Calculated properties

- reaction Mo(N(CH3)2)3(NH3)* → Mo(HN(CH3)2)(N(CH3)2)2(NH2)* on Mo/N-terminated β-Mo2N(001): optB88-vdW//rev-vdW-DF2 (remark: the same calculation in rev-vdW-DF2 missed its lab check; only an estimate, as no saddle converged; further bonds break past the saddle) activation energy from the adsorbed reactant 1.14 eV
- gas-phase oxidative addition NbHCp2 + NH3 → NbH2(NH2)Cp2: PBE0-D3(BJ)//ωB97X-D3(BJ) (remark: the same calculation in ωB97M-V missed its lab check on activation energies) H(TS) − H(separated reactants) at 298 K on the triplet (S = 1) surface 190.8 kJ mol⁻¹